Calculated properties

IrCl(CO)3* → IrCl(CO)2* + CO* on NH-precovered Ir(111) (5.8 NH/nm²) (slab area 1.03 × 10⁻¹⁴ cm² per cell) was studied in harmonic transition-state theory on optB88-vdW//rev-vdW-DF2 (remark: the same calculation in rev-vdW-DF2 missed its lab check on clean surfaces' barriers; a bond is so stretched that an adsorbate may be little more than its pieces; the layer rearranges into a higher form than its reference, and a lower one may exist; may be too fast, as any rise to the separated fragments isn't counted), where its log10 of the forward rate constant in s⁻¹ (200 °C) equals 8.3, its log10 of the forward rate constant in s⁻¹ (300 °C) equals 9.0 and its log10 of the forward rate constant in s⁻¹ (400 °C) equals 9.4.
the surface reaction MoO2Br2_ads → MoO2Br_ads + Br_ads on Mo(110) with 14.3 × 10¹⁴ cm⁻² of preadsorbed Al (slab area 1.12 × 10⁻¹⁴ cm² per cell) was studied in harmonic transition-state theory on RPBE//rev-vdW-DF2 (remark: an adsorbed state may be short-lived; it may split as it lands; may be too fast, as any rise to the separated fragments isn't counted), where its log10 of the forward rate constant in s⁻¹ (200 °C) equals 10.3, its log10 of the forward rate constant in s⁻¹ (300 °C) equals 10.7 and its log10 of the forward rate constant in s⁻¹ (400 °C) equals 11.0.
Within harmonic transition-state theory on rev-vdW-DF2, the reaction Ru(C2H5)Cp(CO)2* + H* → Ru(C2H5)(CO)2* + CpH* on Ru(10-11) (remark: this method missed its lab check on barriers; the saddle is only one stage's, and another may be higher; DFT didn't follow the whole path) is found to have a log10 of the forward rate constant in s⁻¹ (200 °C, per site at unit coverages) of 4.4, a log10 of the forward rate constant in s⁻¹ (300 °C, per site at unit coverages) of 6.0, a log10 of the forward rate constant in s⁻¹ (400 °C, per site at unit coverages) of 7.2 and a log10 of the backward rate constant in s⁻¹ (300 °C, per site at unit coverages) of -1.4.
Within harmonic transition-state theory on RPBE//rev-vdW-DF2, dissociation of adsorbed CH2CHCH into CHCHCH* and H* on Al-terminated NiAl(100) is found to have a log10 of the forward rate constant in s⁻¹ (200 °C) of 5.4, a log10 of the forward rate constant in s⁻¹ (300 °C) of 6.9, a log10 of the forward rate constant in s⁻¹ (400 °C) of 7.9 and a log10 of the backward rate constant in s⁻¹ (300 °C, per site at unit coverages) of 0.2.
the reaction Ru(C6H6)(chd)* → Ru(chd)* + C6H6* on Al-terminated RuAl(100) precovered with 4.3 C2H5 per nm² (1.61 nm² cell, chd: 1,3-cyclohexadiene) was studied in harmonic transition-state theory on rev-vdW-DF2 (remark: this method missed its lab check on clean surfaces' barriers; the barrier may be too high, as the path starts above the reactants' lowest state; the saddle has no imaginary mode on a rigid slab; may be too fast, as any rise to the separated fragments isn't counted), where its log10 of the forward rate constant in s⁻¹ (200 °C) equals -8.0, its log10 of the forward rate constant in s⁻¹ (300 °C) equals -4.6, its log10 of the forward rate constant in s⁻¹ (400 °C) equals -2.2 and its log10 of the reaction probability per collision from the gas (300 °C, if the layer doesn't block it) equals -18.0.
Within harmonic transition-state theory on optB88-vdW//rev-vdW-DF2, decomposition of adsorbed RhCl(PF3)2 to adsorbed RhCl(PF3) and adsorbed PF3 on the Rh(211) surface (remark: the same calculation in rev-vdW-DF2 missed its lab check on barriers; a bond is so stretched that an adsorbate may be little more than its pieces; it probably has a faster way to split; no saddle, as the path falls straight to the products) is found to have a log10 of the forward rate constant in s⁻¹ (200 °C) of 10.5, a log10 of the forward rate constant in s⁻¹ (300 °C) of 10.9 and a log10 of the forward rate constant in s⁻¹ (400 °C) of 11.2.